| crystal | case | method | remark | result |
|---|---|---|---|---|
| clean Ru(0001) surface | reaction C6H13S* → C6H13* + S* at a full inhibitor layer of hexanethiol (bound by HexSH → C6H13S* + ½ H2; 5.7 per nm²), surface cell area 1.57 nm² | transition-state theory on r2SCAN+rVV10 | this method missed its lab check on layers' densities and losses; the loss may only thin the layer; the product can fall back, so it assumes a further step that takes 1 s; the products may lie far above their lowest places; with estimated vibrations | log10 of the net rate per site in s⁻¹, ignoring competing reactions (150 °C) -4.7; log10 of the net rate per site in s⁻¹, ignoring competing reactions (250 °C) -3.9 |
| amorphous HfO2 with 6.7 OH per nm² | reaction Hf(NEtMe)4 → HfC12H32N4(H)* (in which the surface's O-H bond parts, with what it took from the surface in brackets; Hf(NEtMe)4 = tetrakis(ethylmethylamido)hafnium) at a full inhibitor layer of acetylacetone (enol) (bound by Hacac + OH* → C5H7O2* + H2O; 3.3 per nm²), less one molecule per cell,, 1.19 nm² cell, gas at 10 Pa | transition-state theory on ωB97M-V//r2SCAN+rVV10 | not checked against measurements; a product has no bond to the surface, and might desorb; crowded by its periodic images; one patch of a glass that a learned potential made; the product can fall back, so it assumes a further step that takes 1 s; with estimated vibrations | log10 of the net rate per site in s⁻¹, ignoring competing reactions (150 °C) -19.8; log10 of the net rate per site in s⁻¹, ignoring competing reactions (250 °C) -19.5; log10 of the net rate per site in s⁻¹, ignoring competing reactions (350 °C) -19.3 |